DFT results

Calculations on MnNi14Zn (Amm2) with r²SCAN yield a magnetisation of 0.88 T and a spin polarisation at Fermi level of -68 %.
With r²SCAN, we obtain for Ga2 Ru2 Y1 (I4/mmm) a magnetisation of 0.11 T and a spin polarisation at Fermi level of -5 %.
With r²SCAN, we obtain for B10 Gd1 La2 O19 (C2) a magnetisation of 0.28 T.
With r²SCAN, we obtain for B2 ThAs a magnetisation of 0.14 T and a spin polarisation at Fermi level of 4 %.
Calculations on Ba3 Pu1 S9 U2 (C2/m) with r2SCAN+rVV10 yield a magnetisation of 0.22 T and a spin polarisation at Fermi level of 100 %.
With r²SCAN, we obtain for Sc2Mg2InGa (P-6m2) a magnetisation of 0.019 T and a spin polarisation at Fermi level of -22 %.
Calculations on Bi1 Ce3 O4 (P4/mmm) with r2SCAN+U yield a magnetisation of 0.16 T and a spin polarisation at Fermi level of 86 %.
With r²SCAN, we obtain for Fe2 Ga3 Ti3 (P-62m) a magnetisation of 0.17 T and a spin polarisation at Fermi level of -9 %.
With r2SCAN+U, we obtain for Cr5 O8 (C2/m) a magnetisation of 0.73 T and a spin polarisation at Fermi level of 100 %.
Calculations on Al1 Fe8 Ti3 (R3m) with r²SCAN yield a magnetisation of 1.05 T and a spin polarisation at Fermi level of -2 %.
Calculations on Cr1 Cu2 Na2 S4 (Cm) with r²SCAN yield a magnetisation of 0.18 T and a spin polarisation at Fermi level of 68 %.
With r²SCAN, we obtain for YTi4Ir5 (P4/mmm) a magnetisation of 0.025 T and a spin polarisation at Fermi level of 3 %.
With r2SCAN+U, we obtain for Ba2Cr7O14 (R-3m) a magnetisation of 0.79 T and a spin polarisation at Fermi level of 100 %.
With r2SCAN+rVV10, we obtain for Br4 Cs2 I2 Ta1 (I4/mmm) a magnetisation of 0.035 T.
Calculations on orthorhombic Eu2SiO4 with r²SCAN yield a magnetisation of 1.70 T. Experiment gives Eu2SiO4 (Pnma) a saturation moment per atom of 1.71 μB (orthorhombic, powder, 0 K).
With r²SCAN, we obtain for Sc4PN2 (Cmcm) a magnetisation of 0.089 T and a spin polarisation at Fermi level of -1 %.